{"formula": "ZrN", "sg": "Fm-3m", "case": "in tension along [110], other stresses relaxed", "xc": "r2SCAN", "d(Zr–N) of the most stretched bond at tensile strain ε = 0% [angstrom]": 2.293, "d(Zr–N) of the most stretched bond at tensile strain ε = 1% [angstrom]": 2.300, "d(Zr–N) of the most stretched bond at tensile strain ε = 2.5% [angstrom]": 2.311, "d(Zr–N) of the most stretched bond at tensile strain ε = 5% [angstrom]": 2.330, "d(Zr–N) of the most stretched bond at tensile strain ε = 7.5% [angstrom]": 2.352, "d(Zr–N) of the most stretched bond at tensile strain ε = 10% [angstrom]": 2.376}
{"formula": "amorphous In-Zn oxide (In:Zn = 2:1)", "case": "O atom (neighbours In at 2.07 Å (which has 5 O), In at 2.14 Å (6 O), In at 2.20 Å (6 O)), defect-free, quenched sample 5, 1 eV broadening, energy scale calibrated to ZnO's measured peak", "xc": "r²SCAN with half a core hole", "remark": "not checked against measurements; a learned potential made the glass", "O K-edge absorption intensity at the top of peak 1 of 3 (as a cross section) [Mb]": 1.19, "σ_peak (O K-edge, 2nd of 3 peaks) [Mb]": 0.74, "O K-edge NEXAFS cross section at the 3rd of 3 maxima [Mb]": 0.50}
{"formula": "gas-phase ion-pair formation e⁻ + ScCl3(NMe3) → ScCl2(NMe3)⁺ + Cl⁻ + e⁻", "xc": "PBE0-D3(BJ)//ωB97X-D3(BJ)", "remark": "not checked against measurements", "thermodynamic energy threshold E_thr at 0 K [eV]": 7.66}
{"formula": "amorphous ternary oxide containing gallium and zinc in a mole ratio of 1 to 5", "case": "Zn atom (bonded to 4 O at 1.88 to 2.04 Å), defect-free, quenched sample 4", "xc": "HSE06 on r²SCAN geometries", "remark": "such values missed their lab check; a learned potential made the glass", "nuclear quadrupole coupling constant C_Q of ⁶⁷Zn [MHz]": 24.9}
{"formula": "gas-phase abstraction Ti(CH3)2Cp2 + H → Ti(CH2)(CH3)Cp2 + H2", "xc": "transition-state theory with Eckart tunneling on ωB97M-V//ωB97X-D3(BJ)", "remark": "not checked against measurements", "high-pressure-limit log₁₀(reaction efficiency per collision) at 100 °C": -5.0, "high-pressure-limit log₁₀(reaction efficiency per collision) at 200 °C": -4.5, "high-pressure-limit log₁₀(reaction efficiency per collision) at 300 °C": -4.1, "high-pressure-limit log₁₀(reaction efficiency per collision) at 400 °C": -3.8}
{"formula": "amorphous ternary oxide containing indium and zinc in a mole ratio of 1 to 3", "case": "O atom (bonded to 4 Zn; 2.70 Å from the defect) at interstitial H (charge +1; as a hydroxyl; nearest metals Zn at 2.4 Å, Zn at 2.5 Å, Zn at 2.7 Å, In at 2.8 Å and Zn at 3.0 Å)", "xc": "LAK on r²SCAN geometries", "remark": "such values missed their lab check; a learned potential made the glass; the sign means little, as η is near 1", "¹⁷O quadrupolar coupling constant C_Q [MHz]": 1.33}
{"formula": "initially bare Si(100), with buckled dimers (p(2×2)), after adsorbing 1.7 S per nm²", "case": "reaction H2S(g) → S(surface) + H2(g), 1.18 nm² cell", "xc": "r²SCAN+rVV10", "remark": "this method missed its lab check on metals", "average reaction energy from zero to this coverage [eV]": -1.73}
{"formula": "(101) facet of ZnF2", "case": "reaction Zn* + 2 F* + Hacac(g) → Zn vacancy + ZnF(acac)(g) + HF(g) at a top Zn atom (originally bonded to 5 F), 1.32 nm² cell", "xc": "r²SCAN+rVV10", "remark": "this method missed its lab check on which materials etch", "overall reaction energy per atom removed [eV]": 3.18}
{"formula": "Zn2SnO4 (P4122) with 6.25% Hf substitution for Zn (1.5×10²¹ cm⁻³)", "case": "periodic array of neutral dopants, site beside 6 O, at the undoped r2SCAN lattice, site symmetry 2, no spin-orbit coupling", "xc": "TASK on r²SCAN geometries", "remark": "not checked against measurements; another form is close in energy, and other methods may prefer it", "penetration of the Fermi level into the conduction band of the impurity-free host with as many electrons in a uniform positive background [eV]": 1.841}
{"formula": "B1 MgO", "case": "Pt atom occupying a Mg lattice site (PtMg), net spin 1 μB at charge +1 and 2 μB at charge 0", "xc": "HISS + one-dimensional multiphonon theory with HSE06 coupling", "remark": "a lower electronic state was found; the carrier changes its orbital on the way; other routes probably dominate; such values missed their lab check badly, and real capture can be far faster", "electron capture cross-section σ_n at 300 K via direct multiphonon emission, defect charge q = +1 before capture [cm²]": 1.5e-21}
{"formula": "Se-for-S substitution in suspended single-layer GeS with puckered (phosphorene-like) structure", "xc": "rev-vdW-DF2", "remark": "depends on the cell's size; its spin or shape changed in this method; such values missed their lab check", "E(+1/0) - E_VBM [eV]": -1.16, "E_CBM - E(+1/0) [eV]": 2.82, "ε(+1/0) vs. vacuum [eV]": -6.32}
{"formula": "uncovered, distorted (100) face of TaN in its cubic phase", "case": "C atom (bonded to 3 H and C; one of 4 alike) of intact adsorbed Si(OEt)4, coverage 0.65 per nm²", "xc": "r²SCAN ΔSCF on r²SCAN+rVV10 geometries", "remark": "not checked against measurements; the thin slab distorts; the surface is metastable, as it has a lower form; the slab is probably too thin, so it may be 0.4 eV off", "initial-state part of the C 1s shift (relative to C bonded to 3 H and C in gaseous Si(OEt)4, after adding the adsorbate-free surface's work function) [eV]": 0.89}
{"formula": "amorphous 1:2:1 indium-gallium-zinc oxide", "case": "Ga atom (with a share of the trapped electrons; neighbours O at 1.85, 1.90 and 1.93 Å; nearest metal Ga at 2.48 Å; 1.8 Å from the defect) at an O vacancy (charge 0; the missing O was bonded to 1 In and 2 Ga; nearest metals Ga at 1.5 Å, Ga at 1.8 Å, In at 2.9 Å, In at 2.9 Å and Zn at 3.2 Å)", "xc": "HSE06 ΔSCF on r²SCAN geometries", "remark": "not checked against measurements; a learned potential made the glass", "Ga 2p chemical shift in binding energy, referenced to the average of all Ga sites in the defect-free film [eV]": -0.50}
{"formula": "amorphous 4:1:1 indium-gallium-zinc oxide", "case": "O atom (bonded to 3 In; 2.85 Å from the defect) at an O vacancy with one H 3.2 Å away (charge -1; as H on metal; the missing O was bonded to 2 In, 1 Ga and 1 Zn; the metals nearest to the vacant site are Ga at 1.5 Å, In at 1.9 Å, In at 2.1 Å, Ga at 3.7 Å and In at 3.8 Å)", "xc": "r2SCAN", "remark": "not checked against measurements; a learned potential made the glass; it may ionize in a larger cell; metals trap two of the electrons, and in HSE06 such forms are almost never as stable as charge +1; includes a lasting rearrangement of the glass; without the cell's charged background, about 0.2 eV higher per unit of positive charge; with the core hole its sign may differ", "ΔE_B(O 1s, initial state) with respect to the pristine-film O average [eV]": -0.27, "initial-state O 1s core-level shift (CLS) from the same atom's binding energy in the pristine structure [eV]": -0.14}
{"formula": "amorphous 2:3:1 indium-gallium-zinc oxide", "case": "Ga atom (neighbours O at 1.88, 1.96, 1.97 and 1.98 Å; H at 1.66 Å; nearest metal Zn at 2.91 Å; 1.66 Å from the defect) at an O vacancy holding one H (charge +1; as H on metal; the missing O was bonded to 1 In, 2 Ga and 1 Zn; nearest metals Ga at 2.0 Å, Zn at 2.1 Å, In at 2.3 Å, Ga at 2.4 Å and Ga at 3.4 Å)", "xc": "r²SCAN ΔSCF", "remark": "not checked against measurements; a learned potential made the glass; includes a lasting rearrangement of the glass; without the cell's charged background, about 0.2 eV higher per unit of positive charge", "Ga 2p chemical shift in binding energy, referenced to the average of all Ga sites in the defect-free film [eV]": 0.11}
{"formula": "gas-phase conversion of Al(C2H5)3 to Al(C2H5)2(CH3S) via protonolysis by CH3SH with release of C2H6", "xc": "ωB97X-D3(BJ)", "reaction entropy ΔS_r (298 K, 1 bar) [J/(mol K)]": -11.7, "ΣZPE(products) − ΣZPE(reactants) [kJ mol⁻¹]": 10.3}